Computed values

crystal  case  method  remark  result
the gas-phase reaction [Lu(OMe)3]2 → 2 Lu(OMe)3  -  a collision-limit estimate on CCSD(T)//PBE0-D3(BJ)  not checked against measurements  log10 of an upper bound on the high-pressure rate constant in s⁻¹ at 200 °C -10.4; log10 of an upper bound on the high-pressure rate constant in s⁻¹ at 300 °C -4.8; log10 of an upper bound on the high-pressure rate constant in s⁻¹ at 400 °C -0.9
a-Al2O3 functionalized with OH at 7.2 groups/nm²  surface Al atom (bonded to 5 O, and to O of the adsorbate; 2.0 Å below the adsorbate-free surface's top heavy atom) beside intact adsorbed SiMe3(OH), coverage = 0.90/nm2  PBEsol ΔSCF on r2SCAN+rVV10 geometries  its lab check passed, but had no case like this; one small patch, and a learned potential made the glass; the surface is metastable, as it has a lower form  Al 2p3/2 relative binding energy (substrate line set to zero) 0.74 eV
surface reaction CH2CH2I_ads → C2H4_ads + I_ads on single-crystal Ir(111)  -  harmonic transition-state theory on optB88-vdW//rev-vdW-DF2  the same calculation in rev-vdW-DF2 missed its lab check on barriers  log10(k_1/s⁻¹), forward step, T = 200 °C 12.7; log10(k_1/s⁻¹), forward step, T = 300 °C 12.8; log10(k_1/s⁻¹), forward step, T = 400 °C 12.9; log₁₀(k_−1/s⁻¹), reverse step, per site with θ = 1 for each reacting adsorbate, T = 300 °C 0.6
gas-phase dissociative ionization e⁻ + In(MeCp)Me → In(MeCp) + CH3⁺ + 2 e⁻  -  ωB97M-V//ωB97X-D3(BJ)  not checked against measurements  0 K thermochemical threshold energy 9.99 eV
surface reaction SiH3SiHSiH3_ads → SiH3SiH_ads + SiH3_ads on Mo3Si(110), Si termination  -  RPBE//rev-vdW-DF2  not checked against measurements; an adsorbate has partly split  ΔE of reaction with adsorbates at infinite separation -0.60 eV
amorphous SiO2 with 4.1 OH per nm²  reaction O-H* + Ru(EtCp)2 → O-Ru(EtCp)* + EtCpH (Ru(EtCp)2 = bis(ethylcyclopentadienyl)ruthenium) at a full inhibitor layer of butyltrihydroxysilane (bound by Si(nBu)(OH)3 + H* → SiC4H11O2* + H2O; 2.8 per nm²), less one molecule per cell,, 1.45 nm² cell, gas at 10 Pa  transition-state theory on HSE06-D3(BJ)//r2SCAN+rVV10  not checked against measurements; one patch of a glass that a learned potential made; the separated products may be too high; the slab has a lower form; with estimated vibrations  −k_B d ln k_des/d(1/T) of the gaseous product at 250 °C 0.79 eV; lg(k_des/s⁻¹) for gaseous product desorption, T = 250 °C 10.1
Fe in place of Ti paired with a vacancy of O at the 180° domain wall on (100) in tetragonal BaTiO3  with a and b clamped to SrTiO3, charge +1, defect at (0.5, 0.5, 0.5) and (0.5, 0.5, 0) of the non-polar parent's cell, one defect per 65 Å² of wall, wall moving held flat  HSE06 on r2SCAN+rVV10 geometries  not checked against measurements; may not be converged with the cell's length  activation energy for motion of an equal area of pristine domain wall 0.413 eV
gas-phase dissociation Ti(OMe)4(OH2)⁻ (in loosely held pieces) → Ti(OMe)3(OH2)⁻ (as loosely held pieces) + OCH3  -  ωB97M-V//ωB97X-D3(BJ)  not checked against measurements; a ground state's spin is unsure  0 K dissociation energy 4.30 eV
Si(SiH3)2(OH)-SiH3 + H2O (aqueous Si–Si cleavage assisted by H2NCH2CH2NH2, Si cluster model)  3 added explicit waters, c(etchant) = 1 mol/L, along the associative path  ωB97M-V/SMD//B3LYP-D4  this method missed its lab check; the change with temperature is unreliable  free energy of activation ΔG_act (80 °C, max. rise from reactants or any prior minimum) 55.6 kJ mol⁻¹; log10 of the pseudo-first-order Eyring rate constant per bond in s⁻¹ at 80 °C and 1 mol/L etchant 4.6
antiferrodistortive TiSrO3  Al_Ti center, charge +1, spin 1, about C1 symmetry, nucleus: O with 1 Al at 1.94 Å, 1 Ti at 2.15 Å and 3 Sr at 2.75 to 2.82 Å, with the most spin, mean of 2 alike  PBEsol on HSE06 geometries  some of the distortion may be the host's own  ¹⁷O isotropic hyperfine coupling constant -7.69 MHz; anisotropic part b of the ¹⁷O hyperfine interaction (A∥ = a_iso + 2b) -32.0 MHz; oxygen-17 quadrupole coupling constant (QCC) -6.80 MHz; local spin population from Voronoi analysis 0.436 electrons
a-In–Ga–Zn–O with cation ratio In:Ga:Zn = 1:2:1  O atom (neighbours Ga at 1.81 Å (which has 4 O), Zn at 1.95 Å (4 O), In at 2.28 Å (4 O); 3.19 Å from the defect) at an O vacancy (charge 0; the missing O was bonded to 1 In and 2 Ga; nearest metals Ga at 1.4 Å, In at 1.7 Å, Ga at 2.9 Å, Zn at 3.3 Å and Ga at 3.4 Å)  LAK on r2SCAN geometries  such values missed their lab check; a learned potential made the glass  C_Q (e²qQ/h) of ¹⁷O 4.36 MHz; quadrupolar asymmetry parameter η_Q 0.46
Al(CH3)* → Al* + CH3* on Ru(10-15)  -  harmonic transition-state theory on RPBE//rev-vdW-DF2  -  log10(k_1/s⁻¹), forward step, T = 200 °C 8.1; log10(k_1/s⁻¹), forward step, T = 300 °C 8.7; log10(k_1/s⁻¹), forward step, T = 400 °C 9.2; log₁₀(k_−1/s⁻¹), reverse step, per site with θ = 1 for each reacting adsorbate, T = 300 °C 8.6